According to transition-state theory on optB88-vdW//r²SCAN+rVV10, the reaction O-H* + Ru(EtCp)2 → O-Ru(EtCp)* + EtCpH (Ru(EtCp)2 = bis(ethylcyclopentadienyl)ruthenium) on amorphous Al2O3 surface bearing 7.2 OH groups per nm² (1.11 nm² supercell, gas pressure 10 Pa) (remark: r2SCAN+rVV10 missed its lab check on sticking probabilities; includes a surface proton's move; one patch of a glass that a learned potential made; the slab has a lower form) has an Arrhenius activation energy of the reaction from the adsorbed state at 250 °C of 1.83 eV and a decadic logarithm of the rate coefficient in s⁻¹ for reaction out of the adsorbed state at 250 °C of -6.2.

At the HISS level, V_O + F near the interface of a-HfO2 on a-InGa3Zn2O8 (0.7 Å into the a-InGa3Zn2O8 from interface 2) (remark: one site in one model; not checked against measurements) shows an energy gain on capture of a free F atom (positive if bound) without change of the charge state +1 of 6.44 eV.

According to r2SCAN meta-GGA, polar orthorhombic (Pca21) ZrO2 with Ti on 18.8% of the cation sites (stress-free, one quasi-random Zr26Ti6O64 cell, single domain, axis 1 the long one and 3 along the polarization as counted from fluorite) (remark: not checked against measurements) has a piezoelectric modulus e31 of -4.43 C/m², a piezoelectric modulus e32 of -2.98 C/m², a piezoelectric modulus e15 of -0.77 C/m² and a piezoelectric modulus e24 of 0.54 C/m².

According to binary-encounter-Bethe (BEB) theory on Hartree-Fock orbitals with an ωB97M-V threshold, gaseous InF3(OMe2) (name: (dimethyl ether)trifluoroindium) (remark: not checked against measurements) has a peak total electron-impact ionisation cross-section of 12.5 Å² and a position of the maximum in the electron ionisation cross-section of 106 eV.

At the r²SCAN+rVV10 level, In(acac)3 adsorbed on α-cristobalite SiO2(101) with 4.9 single silanols per nm² (coverage 0.61 per nm², intact) (remark: this method missed its lab check) shows an adsorption energy (negative if bound) of -1.51 eV.

At the transition-state theory on HSE06-D3(BJ)//r²SCAN+rVV10 level, the reaction O-[C3H9Si]* + Hf(NMe2)4 → O-Hf(NMe2)3* + [C3H9Si]NMe2 (Hf(NMe2)4 = tetrakis(dimethylamido)hafnium) at a full inhibitor layer of (dimethylamino)trimethylsilane (bound by SiMe3(NMe2) + H* → SiC3H9* + C2H7N; 2.0 per nm²), less one molecule per cell, on β-Si3N4(0001) with 6.0 × 10¹⁴ cm⁻² OH and 6.0 × 10¹⁴ cm⁻² NH (1.50 nm² supercell, gas pressure 10 Pa) (remark: not checked against measurements; an unconfirmed saddle; the separated products may be too high; the slab has a lower form; with estimated vibrations) shows a log10 of the net rate per site in s⁻¹ at 150 °C, ignoring competing reactions of -19.0, a log10 of the net rate per site in s⁻¹ at 250 °C, ignoring competing reactions of -15.7 and a log10 of the net rate per site in s⁻¹ at 350 °C, ignoring competing reactions of -13.6.

At the transition-state theory on HSE06-D3(BJ)//r²SCAN+rVV10 level, the reaction GaCl3(g) + H* → GaCl2* + HCl(g) (exchange with a surface group; the two bonds swap partners) at a surface Si atom on H-covered Si(001)-2×1 (2.36 nm² cell) (remark: not checked against measurements) shows a log10 of the number of barrier crossings per second per free site from the gas at 1 Torr, 400 °C of -1.0, a log10 of the number of barrier crossings per second per free site from the gas at 1 Torr, 600 °C of -0.1, a log10 of the number of barrier crossings per second per free site from the gas at 1 Torr, 800 °C of 0.4, a log10 of the number of barrier crossings per second per free site from the gas at 1 Torr, 1000 °C of 0.8, a log10 of the rate constant in s⁻¹ from the adsorbed state at 400 °C of 4.5 and a log10 of the rate constant in s⁻¹ from the adsorbed state at 600 °C of 6.5.

According to ωB97X-D3(BJ), gaseous NiClBr⁺ (quartet, cation of: bromochloronickel) (remark: a ground state's spin is unsure) has a Ni partial atomic charge (Hirshfeld) of 0.57 e, a Cl partial atomic charge (Hirshfeld) of 0.02 e, a Br partial atomic charge (Hirshfeld) of 0.41 e, a Hirshfeld ρ_s(Ni) of 1.68, a Hirshfeld ρ_s(Cl) of 0.38 and a Hirshfeld ρ_s(Br) of 0.94.

According to rev-vdW-DF2//r²SCAN+rVV10, the reaction NH2(surface) + HF(g) → F(surface) + NH3(g) on AlN(10-10), with one NH2 on each top Al and one H on each top N, after replacing 4.3 NH2 per nm² by F (surface unit cell of 0.93 nm²) (remark: not checked against measurements) has a mean differential reaction energy over the range from zero to this coverage of -1.29 eV and a ΔE_r averaged over the coverage interval starting at 2.2 nm⁻² and ending at this coverage of -1.19 eV.

At the rev-vdW-DF2 level, the decomposition of surface-bound CH3C(CH3)OH to surface-bound CH3C(CH3)O and hydrogen adatom on Rh(111) (remark: not checked against measurements) shows a Δ_rE for separately adsorbed species of -0.29 eV.

According to r²SCAN-D4//ωB97X-D3(BJ), the gas-phase dissociative ionization e⁻ + IrCp(CO)(PF3) → IrCp(CO) + PF3⁺ + 2 e⁻ (remark: not checked against measurements; a ground state's spin is unsure) has a thermochemical threshold at 0 K of 14.02 eV.

According to r2SCAN meta-GGA, a Zn atom (bonded to 4 O; 3.76 Å from the defect) at an O vacancy holding one H (charge +1; as H on metal; the missing O was bonded to 1 Ga and 3 Zn; nearest metals Zn at 1.8 Å, Zn at 1.9 Å, Zn at 2.6 Å, Ga at 3.0 Å and In at 3.4 Å) in amorphous InGaZnO4 (remark: such values missed their lab check; a learned potential made the glass) has a ⁶⁷Zn quadrupolar coupling constant C_Q of 28.7 MHz and a quadrupolar asymmetry of 0.56.